First-principles data

Crystal, System, Theory, Remark, Result
an O vacancy near the interface of SiO2 on the polar faces of 4H-SiC, "3.1 Å into the amorphous SiO2 from interface 1, the Si face, (0001), of 4H-SiC against SiO2, total charge 0, reaction: Si-Si + a free H atom → Si• + H-Si, or a bridge of H", LC-ωPBE, one path at one site in one model; not checked against measurements, "activation energy for the reverse reaction, E_a,r 2.35 eV"
"hydrogen-passivated (2×1) reconstruction of the germanium (001) surface, outside the reaction site", "reaction PH2* + H* → PH* + H2(g) (elimination from an adsorbed fragment; the group's H leaves with the other site's H) at neighbouring atoms of two dimers in one row (Ge-PH2 and Ge-H), 2.56 nm² cell", r2SCAN+rVV10, not checked against measurements; a spin crossing wasn't calculated; its electronic state is in doubt; the path's product lies well above the lowest, reverse activation barrier measured from the adsorbed final state 0.05 eV